the study of doping limits (r²SCAN, against HSE06's band edges) predicts that GaZnCaSr2AsO4 (space group #129) has an EF − EV at the p-type doping limit of -0.81 eV and an n-type doping limit below the CBM of 0.82 eV.
the study of doping limits (r²SCAN, against HSE06's band edges) predicts that Ti2SrBaO6 (space group #160) has an EF − EV at the p-type doping limit of 1.05 eV and an n-type doping limit below the CBM of -0.86 eV.
r²SCAN+rVV10 predicts that NaZnAs (space group P4/nmm) has a B0 of 46 GPa.
r²SCAN+U predicts that KMn2P3O12 (space group #198) has a net magnetization of 0.0 Bohr magnetons per atom.
r2SCAN meta-GGA gives PdCuRbSe5 (space group #11) a net magnetization of 0.0 Bohr magnetons per atom.
r2SCAN meta-GGA gives the (101) Ru2TbP surface (space group #62) a workfunction of 3.0 eV.
r2SCAN meta-GGA gives TiIn2ZnO6 (space group #59) a net magnetization of 0.0 Bohr magnetons per atom.
r2SCAN meta-GGA gives Pb2Hf4C3 (space group #187) an atomic volume of 17 Å^3/atom.
r2SCAN meta-GGA predicts that W4TiMnSe12 (space group #174) (remark: the magnetic order is undecided) has a highest magnetic moment on any atom of 2.65 μ_B, a μ_0M_s of 0.03 T, a magnitude of the spin polarization at the Fermi level of 98 % and an energy of the lowest non-ferromagnetic order relative to the ferromagnetic state of 0.0 meV per magnetic atom.
r²SCAN+rVV10 gives Ru2ScSi2 (space group #139) (face: (0 0 1)) a ⟨γ⟩_Wulff of 2.16 J/m², an area fraction of the dominant facet family in the Wulff shape of 33 %, an equilibrium crystal shape (ECS) flatness of 1.37, a crystal elongation from the Wulff construction of 1, a sphericity of the Wulff shape of 0.95 and a formation energy ΔEf for a 5 nm crystallite of -0.577 eV per atom.
r²SCAN+rVV10 gives Rh6CsTe2 (space group #123) a B0 of 73 GPa.
HSE06 hybrid DFT predicts that MnGeO3 (space group #88) has a ΔHf of -1.8 eV per atom.
r2SCAN meta-GGA gives Ti25Pd27Sn26 (space group R3) (remark: the magnetic order is undecided) a highest magnetic moment on any atom of 0.11 μ_B, a μ_0M_s of 0.01 T, a magnitude of the spin polarization at the Fermi level of 1 % and an energy of the lowest non-ferromagnetic order relative to the ferromagnetic state of 1 meV per magnetic atom.
r²SCAN+rVV10, against HSE06's band edges gives the H interstitial (H_i) in Cu3K3P2 (space group #166) a donor ionization energy ΔED from the conduction band edge of 0.82 eV, an acceptor energy level EA measured from the top of the valence band of 1.54 eV and a depth ΔE of the deepest defect level from the closer of Ec and Ev of 0.82 eV.
r²SCAN+rVV10 predicts that the (201) PbBa3O5 surface (space group #130) (remark: perhaps lowered by a distortion) has a specific surface energy of 0.8 J/m².
r²SCAN+U gives CuLu2O4 (space group #139) a modulus of elasticity in shear of 63 GPa and a Young's modulus (Y) of 168 GPa.
r2SCAN meta-GGA predicts that InPtZrLi (space group #216) has a ΔHf of -0.9 eV per atom.
a fit to the RPA's screening (on r²SCAN's bands) gives Li4Al3Sb2Te2I3 (space group I-4m2) an inverse range of the dielectric screening of 1.10 Å⁻¹.
r²SCAN+rVV10 predicts that PuB6O12 (space group R-3) has a modulus of elasticity in shear of 17 GPa and a Young's modulus (Y) of 40 GPa.
r2SCAN meta-GGA predicts that the (210) Ga2HgO4 surface (space group #62) has a specific surface energy of 1.0 J/m².
r²SCAN+rVV10 predicts that the (0001) surface of NaGe10MoTe8Se4 (space group P3m1) has a specific surface energy of 0.3 J/m².
r²SCAN+rVV10 predicts that VBiS3 (space group #62) has a B0 of 49 GPa.
r2SCAN meta-GGA gives GaIr4Fe2Li (space group #123) a modulus of elasticity in shear of 112 GPa and a Young's modulus (Y) of 289 GPa.
HSE06 hybrid DFT gives AlLi3Sb2 (space group #64) a calculated bandgap energy of 1.4 eV.